First-principles data

| Compound | System | Theory | Remark | Result |
|---|---|---|---|---|
| Pca2_1 ZrO₂ (101) slab in vacuum (5 cation layers) | polar axis c, bare | HSE06 on r²SCAN+rVV10 geometries | not checked against measurements | relative energy of the parent bulk polymorph, referenced to bulk monoclinic P21/c 62.7 meV per cation |
| Pca2_1 HfO₂ (111) slab in vacuum (5 cation layers) | polar axis c, with 4 × (O added as a peroxide) on each face per 45 Å² cell | r²SCAN+rVV10 | not checked against measurements | relative energy of the parent bulk polymorph, referenced to bulk monoclinic P21/c 44.8 meV per cation |
| Pca2_1 Hf₀.₅Zr₀.₅O₂ (101) slab in vacuum (8 cation layers) | polar axis c, Hf and Zr in alternate planes, with 3 × (O added as a peroxide) on each face per 37 Å² cell | r²SCAN on r²SCAN+rVV10 geometries | not checked against measurements | relative energy of the parent bulk polymorph, referenced to bulk monoclinic P21/c 54.6 meV per cation; electron potential energy in vacuum outside the positive polar surface minus that outside the negative one -1.91 eV |